We ran HSEsol on Cd2ZnGaSi2As5S (P1) and found that its ΔEf is -0.34 eV atom⁻¹.

We ran HSE06 on Zn3Be2S5 (P21) and found that its ΔEf is -1.04 eV atom⁻¹.

We ran r²SCAN on CsCu3Se3 (Pm-3n) and found that its ΔEf is -0.55 eV atom⁻¹.

When Cu6BeAl (Fm-3m) is calculated with r²SCAN, the ΔEf is -0.09 eV atom⁻¹.

We ran r²SCAN on NaPb2LaSnSe5 (P1) and found that its ΔEf is -1.16 eV atom⁻¹.

We ran r²SCAN on Zr2BS (P63/mmc) and found that its ΔEf is -1.38 eV atom⁻¹.

We ran PBEsol on MgSi7C7 (P3m1) and found that its ΔEf is -0.21 eV atom⁻¹.

We ran r²SCAN on LaI3 (R-3c) and found that its ΔEf is -1.71 eV atom⁻¹. In experiments on LaI3 (Cmcm), the formation enthalpy is -167.4 kcal/mol (298 K).

When Ca6CBi2 (Fm-3m) is calculated with r²SCAN, the ΔEf is -0.67 eV atom⁻¹.

When ScMo(BO3)2 (R-3) is calculated with r2SCAN+U, the ΔEf is -2.87 eV atom⁻¹.

When Ni2Be2Si (P-4c2) is calculated with r²SCAN, the ΔEf is -0.14 eV atom⁻¹.

When Ag2PtO3 (Cm) is calculated with r²SCAN, the ΔEf is -0.38 eV atom⁻¹.